Calculated properties

Crystal	Symmetry	Functional	Remark	Result
Ti4Ir5In	P4/mmm	DFT (r2SCAN)	elastically unstable	C11 149 GPa; C12 364 GPa; C13 159 GPa; C33 301 GPa; C44 82.9 GPa; C66 86.2 GPa
DyNiGe	Pnma	DFT (r2SCAN)	-	C44 79.8 GPa; C55 67.8 GPa; C66 61.1 GPa
AgPdF3	P2_1/m	DFT (r2SCAN)	-	C46 0.1 GPa
BiIn3Te4	Immm	r²SCAN+rVV10	-	C44 10.3 GPa; C55 10.5 GPa; C66 11.1 GPa
Y2Pd5Au5	C2/m	DFT (r2SCAN)	-	C44 48.8 GPa; C55 49.6 GPa; C66 61.4 GPa; C15 2.1 GPa; C25 -4.6 GPa; C35 0.9 GPa
MnPd5Zn4	P4/mmm	DFT (r2SCAN)	-	C11 249 GPa; C12 89.0 GPa; C13 134 GPa; C33 198 GPa; C44 89.0 GPa; C66 56.4 GPa
NdPdGe2	Cmcm	DFT (r2SCAN)	-	C11 129 GPa; C12 88.7 GPa; C13 63.0 GPa; C22 158 GPa; C23 87.7 GPa; C33 153 GPa
Hf2Mn3Si	C2/m	DFT (r2SCAN)	-	C44 104 GPa; C55 96.1 GPa; C66 103 GPa; C15 -7.6 GPa; C25 1.4 GPa; C35 1.5 GPa
CaLaRh4Ge4	P4/mmm	DFT (r2SCAN)	-	C11 208 GPa; C12 89.0 GPa; C13 82.4 GPa; C33 162 GPa; C44 66.3 GPa; C66 93.1 GPa
Ca4MgIn5	P4/mmm	DFT (r2SCAN)	-	C11 48.4 GPa; C12 30.7 GPa; C13 36.5 GPa; C33 50.6 GPa; C44 37.0 GPa; C66 33.3 GPa
Ta3Mo5	Im-3m	DFT (r2SCAN)	-	C11 442 GPa; C12 158 GPa; C44 80.4 GPa
InSb3Se6	P2_1/m	r²SCAN+rVV10	-	C46 2.4 GPa